{"formula": "TaB2", "sg": "P6/mmm", "case": "interstitial O, under 1 bar of O2, if no compound forms", "xc": "PBEsol on rescaled r²SCAN geometries", "remark": "not checked against measurements; the real crystal is probably full of vacancies, unlike this ideal one", "base-10 logarithm of the solid solubility of oxygen at 100 °C in atoms per matrix atom": -28.0, "base-10 logarithm of the solid solubility of oxygen at 400 °C in atoms per matrix atom": -17.7, "base-10 logarithm of the solid solubility of oxygen at 800 °C in atoms per matrix atom": -12.9}